DFT results

* As2 Ba1 Cr1 Ni1 (I-4m2), +3.6% biaxial strain in the (100) plane, other dimensions held: PET-OMat-S (machine-learned potential) min. optical phonon freq. at Γ (imag. as negative) 64.52 cm-1
* Cd3 Hg3 Se2 Te4 (C222): SG4 formation energy -0.26 eV atom⁻¹
* Al1 Au3 Zn2 (Cmmm): PBEsol electronic DOS in a window of about ±0.2 eV centered on the Fermi energy 0.222 states/eV per atom
* Ge4 Si3 Sn5 (P3m1): GFN1-xTB (tight binding) modulus of rigidity (Hill average) 18.25 GPa, E_VRH 49.59 GPa, c11 77.05 GPa, c12 47.08 GPa, c13 42.13 GPa, c33 114.0 GPa
* ordered Ba0.25Sr0.5Ca0.25Se (Cmmm), -1.5% biaxial strain in the (010) plane: r2SCAN min. optical phonon freq. at Γ (imag. as negative) 64.94 cm-1, direction-averaged optical dielectric constant 4.902, static refractive index n(0) averaged over directions 2.214
* Ag1 In1 Se1 Te1 (Cc): PBEsol calculated electronic band gap 0.00 eV
* Au1 Pd7 (Fm-3m): PBEsol (remark: without LO-TO splitting) highest-frequency Γ mode without LO–TO splitting 226 cm-1
* ordered Bi2AsSe0.5S1.5 (Cm): SevenNet-l3i5 (machine-learned potential) formation energy -0.21 eV atom⁻¹
* Li2 P1 Rb1 S4 (I-42m): HSE06 calculated electronic band gap 3.61 eV
* Sr2AuSb (Amm2): GAM (remark: doubtful: it relaxed to a cell whose proportions differ from the given one's by over 8%; without LO-TO splitting) highest-frequency Γ mode without LO–TO splitting 134 cm-1
* Ac4N2Se2O (Cm): HSE06 (remark: doubtful: it includes the strain energy of another functional's geometry) formation energy -2.04 eV atom⁻¹
* Ti3GeO8 (P-4m2): RS-DDH calculated electronic band gap 6.87 eV
* As4 Ga2 In5 Sb3 (R3m): OFR2 (remark: doubtful: it includes the strain energy of another functional's geometry) formation energy -0.23 eV atom⁻¹
* Ba1 Se1 (P63/mmc): r2SCAN c33 88.57 GPa, c44 21.92 GPa, ν_VRH 0.272, longitudinal sound speed in the polycrystalline material 3.602 km s⁻¹, transverse acoustic velocity vT in polycrystalline form 2.016 km s⁻¹, θD from the mean sound velocity 201.8 K
* Au2 Cd1 Ti1 (Fm-3m): r2SCAN+SOC electronic DOS in a window of about ±0.2 eV centered on the Fermi energy 0.555 states/eV per atom
* ordered Ba1.5Sr1.5OSe2 (C2): r2SCAN average of the 6 shortest interatomic distances from the O site 2.907 Å
* Ta5C2Ge2Sn (R3m): PBEsol formation energy 0.26 eV atom⁻¹
* Cu9 Rh1 Sn2 (Immm): PBEsol bulk elastic modulus 145 GPa
* Au1 Sc1 Y1 (I4mm): HSE06 formation energy -0.55 eV atom⁻¹
* ZrCuGa (P-6m2): SCAN atomic volume 16.4 A^3/atom
* Ni2 Rh1 Ti1 (I4/mmm): LDA net magnetic moment μ 0.04 μ_B/atom
* Hf1 S2 (R-3m), -1% uniaxial strain along [0001]: HSE06+D3 cell parameter a 3.619 Å, c-axis length 18.23 Å, mass density 5.846 g/cm^3, ⟨dNN⟩ 2.532 Å, minimum first-shell coordination distance d_min of S 2.532 Å, distance from S to its farthest first-shell neighbor 2.532 Å [lab value: unstrained Hf1 S2 (hexagonal, P-3m1): density 6.03 g/cm³ (theoretical density)]
* CsAuBr2 (C2/m): DD-RSH-CAM+SOC calculated electronic band gap 6.71 eV
* Nb1 O7 Sc2 V1 (Cm): HISS atomic volume 13.4 A^3/atom